## Sc3MgGa2 [P4/mmm]
DFT (PBEsol) results
enthalpy of formation: -0.45 eV atom⁻¹